Compound	System	Theory	Remark	Result
amorphous HfO2 with 6.7 OH per nm²	reaction [C2H3O2]* + Hf(OtBu)4 → OtBu* + [C2H3O2]Hf(OtBu)3* (Hf(OtBu)4 = tetrakis(tert-butoxo)hafnium) at a full inhibitor layer of acetic acid (bound by AcOH + OH* → C2H3O2* + H2O; 6.7 per nm²), less one molecule per cell,, 1.19 nm² cell	rev-vdW-DF2//r²SCAN+rVV10	not checked against measurements; crowded by its periodic images; from a constrained structure, not a true saddle; one patch of a glass that a learned potential made; other bonds change too	activation barrier relative to the adsorbed state 2.04 eV
amorphous SiO2 with 4.1 OH per nm²	reaction OH* + imidazole → N2C3H3* + H2O, 1.45 nm² cell	rev-vdW-DF2//r²SCAN+rVV10	r2SCAN+rVV10 missed its lab check on barriers; one patch of a glass that a learned potential made; the adsorbed and transition states count from slightly different forms of the surface; the reference surface relaxed to a lower form; the slab has a lower form	activation barrier relative to the adsorbed state 2.06 eV
H-ended Si(111), one H bonded to each top-layer Si atom	reaction Si-H* + Hf(NEtMe)4 → Si-Hf(NEtMe)3* + HNEtMe (ligand exchange on a hydrogen-ended surface), 1.15 nm² slab cell	HSE06-D3(BJ)//r²SCAN+rVV10 with a ωB97M-V cluster correction	not checked against measurements; crowded by its periodic images	E_a from the adsorbed state 0.84 eV; transition state energy with respect to the isolated reactants -0.02 eV; reverse activation energy from the adsorbed products 0.44 eV
bare copper(111)	reaction CF3COOH → O2CCF3* + H*, lateral cell area: 0.88 nm²	rev-vdW-DF2//r²SCAN+rVV10	r2SCAN+rVV10 missed its lab check on barriers	activation barrier relative to the adsorbed state 0.53 eV; TS energy relative to separated reactants 0.13 eV
Ge(001)-(2×1) with all other surface sites capped by H	reaction Si2H5* → SiH* + SiH4(g) (elimination from an adsorbed fragment; the group's SiH3 leaves with one of its own H atoms) at the two atoms of one dimer (Ge-Si2H5 and Ge-H), 2.56 nm² slab cell	RPBE//r²SCAN+rVV10	not checked against measurements	energy barrier measured from the start of the path 1.75 eV; reverse activation energy from the adsorbed products -0.02 eV; overall energy barrier including desorption (largest rise from any state to a later one) 1.91 eV
H-covered Ru(0001) (1 ML, fcc sites)	reaction BuSH → SBu* + H* (by S-H scission; BuSH = butanethiol), lateral cell area: 1.01 nm²	r²SCAN+rVV10	this method missed its lab check on barriers	activation barrier relative to the adsorbed state 0.96 eV; TS energy relative to separated reactants 0.31 eV
β-Si₃N₄(0001) (F: 6.0 nm⁻², NH: 6.0 nm⁻²)	etch step (*N)2(*NH)SiF + HF(g) + H2O(g) → (*N)2SiF2···*NH2 + H2O(g) (HF adding across the Si-N back bond (to *NH), with H2O as the proton's relay), periodic slab with a lateral area of 1.50 nm²	HSE06-D3(BJ)//r²SCAN+rVV10 with a CCSD(T) cluster correction	r2SCAN+rVV10 missed its lab check on barriers	E_a (from the adsorbed state) 1.56 eV; barrier height relative to the separated reactants 0.73 eV; reverse activation energy relative to the adsorbed products 0.62 eV
clean (111) surface of Ir	reaction MoF6 → MoF5* + F* (dissociative adsorption), 1.02 nm² slab cell	rev-vdW-DF2//r²SCAN+rVV10	r2SCAN+rVV10 missed its lab check on barriers; a lower path may exist; other bonds change too	E_a from the adsorbed state 0.40 eV; transition state energy with respect to the isolated reactants -0.05 eV; reverse activation barrier E_a(rev) 0.10 eV; energetic span δE, max(E_j − E_i) with state j after state i 0.40 eV
otherwise hydrogen-terminated Si(110) surface	reaction SiHCl3(g) → SiHCl2* + Cl* (dissociative adsorption) at two bonded surface atoms (bare Ge and bare Ge), 1.25 nm² slab cell	rev-vdW-DF2//r²SCAN+rVV10	r2SCAN+rVV10 missed its lab check on barriers	E_a from the adsorbed state 0.47 eV; transition state energy with respect to the isolated reactants 0.12 eV; reverse activation barrier E_a(rev) 1.50 eV; energetic span δE, max(E_j − E_i) with state j after state i 0.47 eV
non-crystalline Al₂O₃ with 7.2 surface OH groups per square nanometer	reaction C3H9OSi* + H2 → C3H10OSi + H* at a full inhibitor layer of (diethylamino)trimethylsilane (bound by SiMe3(NEt2) + H* → SiC3H9* + C4H11N; 2.7 per nm²), lateral cell area: 1.11 nm²	r²SCAN+rVV10	this method missed its lab check on layers' densities and losses; one patch of a glass that a learned potential made; the slab has a lower form	activation barrier relative to the adsorbed state 1.63 eV; TS energy relative to separated reactants 1.57 eV; reaction energy with the products still adsorbed, referenced to the separated reactants 0.97 eV; reaction energy between isolated reactants and isolated products 2.24 eV; desorption energy E_des of the gas-phase product 1.27 eV
clean (111) surface of Pt	reaction RuO4 → RuO3* + O* (dissociative adsorption), 1.07 nm² slab cell	RPBE//r²SCAN+rVV10	r2SCAN+rVV10 missed its lab check on barriers; a structure isn't fully relaxed; its electronic state is in doubt	E_a from the adsorbed state 0.89 eV